DFT results

When the gas-phase dissociative electron attachment e⁻ + HfCl2(NEtMe) → HfCl2 + NEtMe⁻ is calculated with r2SCAN-D4//ωB97X-D3(BJ) (remark: not checked against measurements), the Eth (thermochemical, 0 K) is 3.62 eV.
When an aluminum monovacancy paired with a silicon-for-aluminum substitution in alpha-aluminum(III) oxide (space group R-3c, No. 167) (charge +1, spin 3/2, about C3 symmetry, nucleus: Si with 6 O at 1.77 to 1.87 Å, part of the defect, 3.8 Å from the atom with the most spin) is calculated with hybrid DFT (HSE06) (remark: the ground state is unsure; the isotropic part lacks core polarization), the Fermi-contact hyperfine coupling a for silicon-29 is 0.62 MHz and the silicon-29 dipolar hyperfine coupling constant (A∥ − A_iso)/2 is -0.16 MHz.
When a Zn atom (neighbours O at 1.98, 2.01 and 2.09 Å; nearest metal Zn at 2.73 Å; 1.57 Å from the defect) with the most spin in its sphere at an O vacancy (charge +1; the missing O was bonded to 1 Ga and 2 Zn; nearest metals Zn at 1.6 Å, Zn at 2.0 Å, Ga at 2.8 Å, Ga at 3.2 Å and Ga at 3.4 Å) in gallium zinc oxide (amorphous, 1 Ga per 1 Zn) is calculated with DFT (r2SCAN) (remark: not checked against measurements; a learned potential made the glass; the isotropic part lacks core polarization; this form is never the stable one in HSE06), the a_iso(⁶⁷Zn) is 622 MHz, the principal value of A(⁶⁷Zn) with the smallest magnitude is 611 MHz, the principal ⁶⁷Zn HFCC (middle in magnitude) is 611 MHz and the principal ⁶⁷Zn HFCC (largest in magnitude) is 645 MHz.
We ran a collision-limit estimate on ωB97M-V//PBE0-D3(BJ) on the gas-phase reaction TaOF3 → TaOF2 + F (remark: not checked against measurements) and found that its log₁₀ of the upper-bound high-pressure-limit rate coefficient in s⁻¹ at 200 °C is -51.0, its log₁₀ of the upper-bound high-pressure-limit rate coefficient in s⁻¹ at 300 °C is -39.0 and its log₁₀ of the upper-bound high-pressure-limit rate coefficient in s⁻¹ at 400 °C is -30.6.
We ran rev-vdW-DF2 on the transfer of one hydrogen atom from adsorbed CHOH to the Mo/N-terminated β-Mo2N(001) surface to leave adsorbed COH (remark: this method missed its lab check; the program warned about an electronic state; only an estimate, as no saddle converged) and found that its transition-state energy relative to the adsorbed reactant is 0.29 eV.
When the reaction [C4H9O3P]H* + MoO2Cl2 → [C4H9O3P]MoO2Cl* + HCl at a full inhibitor layer of butylphosphonic acid (bound by BuPO3H2 → PC4H10O3* + ½ H2; 5.6 per nm²), less one molecule per cell, on bare TiN(100) (1.78 nm² cell, gas at 10 Pa) is calculated with transition-state theory on r2SCAN+rVV10 (remark: not checked against measurements; from a constrained structure, not a true saddle; the top may be a constrained point on the way into the layer; with estimated vibrations), the log10 of the reverse rate constant in s⁻¹ at 400 °C is 10.0 and the log10 of the reaction probability at 400 °C is -5.2.
We ran PBEsol ΔSCF on r2SCAN+rVV10 geometries on a Mo atom (in ClMoO2; bonded to 2 O and Cl, and to Cu of the surface) of reacted MoO2Cl2 (split into ClMoO2 (on Cu) and Cl (on Cu)) on adsorbate-free Cu(100) (areal coverage of 0.99 per square nanometer) (remark: its lab check passed, but had no case like this; its calibration, in a metal, may not carry over; other products may be lower; less sure for a transition metal in a compound) and found that its Mo 3d5/2 core-level binding energy relative to EF (calibrated against one experimental peak) is 229.20 eV.
We ran rev-vdW-DF2 on the SiClCH3/Ru(0001) adsorption system and found that its Bader net charge Q_ads is 0.23 e, its change in work function due to adsorption of one adsorbate per 1.02 nm² is -0.41 eV and its harmonic ν_max of the adsorbate is 3030 cm⁻¹.
When the (11-20) 180° domain wall in wurtzite GaP (armchair boundary between domains of opposite polarity) is calculated with r2SCAN+rVV10, the Ga mean bond length (domain interior) is 2.354 Å, the mean bond length of Ga at the wall is 2.349 Å and the average Ga bond length at the saddle point of domain-wall motion is 2.341 Å.
When the etch step (*Si)3Si• + Br2(g) → (*Si)3SiBr + Br(g) (the dangling bond taking Br from Br2) on H-terminated Si(111) (one H per surface Si atom) (1.15 nm² supercell) is calculated with HSE06-D3(BJ)//r2SCAN+rVV10 (remark: this method missed its lab check on barriers; a lower path may exist; its electronic state is in doubt; no saddle was found; semilocal DFT tends to lower or remove radicals' barriers), the overall reaction barrier, taken as the greatest climb from any state to a later one on the energy profile including desorption is 0.44 eV.
When gaseous PbF⁻ (triplet, anion of: lead monofluoride) is calculated with B2GP-PLYP-D3(BJ)//ωB97X-D3(BJ) (remark: the singlet is spin-contaminated, so the true gap is probably about twice this), the Eel(S = 0) − Eel(S = 1) is 0.22 eV.
When hydrogen at an interstitial site paired with an aluminum-for-hafnium substitution in monoclinic hafnium(IV) oxide (space group P21/c, No. 14) (charge 0, C1 symmetry, atom: the defect's H, with 1 O and 1 Hf as neighbours) is calculated with DFT (r2SCAN), the O-H-Hf angle is 62 degrees, the H···O distance to the nearest acceptor that the O–H bond points toward is 2.06 Å, the donor–acceptor distance d(O···O) for the closest acceptor faced by O–H is 2.62 Å and the ∠O–H···O (nearest acceptor faced by O–H) is 115 degrees.
We ran HSE06 on r2SCAN geometries on an O atom (bonded to 1 In, 1 Ga and 1 Zn at 1.82 to 2.17 Å) in amorphous indium gallium zinc oxide with an atomic ratio of In:Ga:Zn = 1:3:6 (pristine, quenched model 1) (remark: such values missed their lab check; a learned potential made the glass) and found that its oxygen-17 quadrupolar coupling C_Q is 5.10 MHz.
When single Al atom on free-standing monolayer 1H-MoS2 with one S of the top layer substituted by O (deposited from above, final relaxed position) is calculated with r2SCAN+rVV10 (remark: this method missed its lab check), the z coordinate relative to the sheet's mid-plane is 2.83 Å.
We ran r2SCAN ΔSCF on r2SCAN+rVV10 geometries on a surface Rh atom (bonded to 9 Rh, and to Al of the adsorbate; level with the adsorbate-free surface's top heavy atom) beside intact adsorbed AlMe2(OiPr) on bare Rh(111) (coverage 1.01 per nm²) (remark: its lab check passed, but had no case like this; partly dissociated, with a bond stretched by over 18%; at best metastable, as a reacted form is lower) and found that its Rh 3d5/2 core-level binding energy relative to EF (calibrated against one experimental peak) is 306.81 eV, its rhodium 3d5/2 core-electron binding energy shift (ΔCEBE) from the same level in the substrate is -0.41 eV, its Rh 3d5/2 XPS shift due to initial-state effects, measured from the substrate's own peak is -0.56 eV and its final-state component of the Rh 3d5/2 CLS (referenced to the substrate line) is 0.15 eV.
We ran a collision-limit estimate on PBE0-D3(BJ) on the gas-phase reaction GaH2(OEt) → GaH(OEt) + H (remark: not checked against measurements) and found that its log₁₀ of the upper-bound high-pressure-limit rate coefficient in s⁻¹ at 200 °C is -18.3, its log₁₀ of the upper-bound high-pressure-limit rate coefficient in s⁻¹ at 300 °C is -12.1 and its log₁₀ of the upper-bound high-pressure-limit rate coefficient in s⁻¹ at 400 °C is -7.8.